DFT results

Interstitial Au in monoclinic Dy2O3 [C2/m] was studied in r2SCAN meta-GGA, where its Eb of one added Au atom equals -5.65 eV.